First-principles data

* substrate-free Hf0.5Zr0.5O2 film 6 cation layers thick, cut parallel to the (010) plane of the antipolar Pbca crystal, indexed on a 10.0 × 5.2 × 5.1 Å cell, Hf and Zr in alternate planes, in-plane lattice relaxed, with areas as cut, bare: r2SCAN+rVV10 (remark: not checked against measurements) out-of-plane distance between metal-ion layers 1 and 2, numbered from the termination with the higher vacuum level 2.508 Å, out-of-plane distance between metal-ion layers 2 and 3, numbered from the termination with the higher vacuum level 2.621 Å, out-of-plane distance between metal-ion layers 3 and 4, numbered from the termination with the higher vacuum level 2.605 Å, out-of-plane distance between metal-ion layers 4 and 5, numbered from the termination with the higher vacuum level 2.631 Å, out-of-plane distance between metal-ion layers 5 and 6, numbered from the termination with the higher vacuum level 2.532 Å
* polar o-phase (Pca21) HfO2 (011) film with 12 layers of metal ions and vacuum on both sides, polarization along c, 1 OH⁻ adsorbed on the positive surface and 1 H⁺ on the negative surface per 37 Å² cell: r2SCAN+rVV10 (remark: not checked against measurements) interplanar spacing of cation planes 1 and 2, indexed from the surface the polarization points toward 1.382 Å, interplanar spacing of cation planes 2 and 3, indexed from the surface the polarization points toward 1.967 Å, interplanar spacing of cation planes 3 and 4, indexed from the surface the polarization points toward 1.726 Å, interplanar spacing of cation planes 4 and 5, indexed from the surface the polarization points toward 1.807 Å, interplanar spacing of cation planes 5 and 6, indexed from the surface the polarization points toward 1.761 Å, interplanar spacing of cation planes 6 and 7, indexed from the surface the polarization points toward 1.784 Å
* free-standing (110) slab of tetragonal (P42/nmc) ZrO2 with 6 cation layers, symmetry-constrained bare 2×1 slab, indexed to a 3.6 × 3.6 × 5.2 Å cell: r2SCAN+rVV10 (remark: not checked against measurements; keeps its phase only while its symmetry is held) mean interplanar spacing of cation planes 1 and 2 over both film surfaces, indexed from each surface inwards 2.463 Å, mean interplanar spacing of cation planes 2 and 3 over both film surfaces, indexed from each surface inwards 2.598 Å, mean interplanar spacing of cation planes 3 and 4 over both film surfaces, indexed from each surface inwards 2.538 Å
* a free-standing (10-10) film of 6 cation layers cut from wurtzite (P63mc) ZnO, bare: r2SCAN+rVV10 (remark: not checked against measurements) mean interplanar spacing of cation planes 1 and 2 over both film surfaces, indexed from each surface inwards 2.703 Å, mean interplanar spacing of cation planes 2 and 3 over both film surfaces, indexed from each surface inwards 2.784 Å, mean interplanar spacing of cation planes 3 and 4 over both film surfaces, indexed from each surface inwards 2.792 Å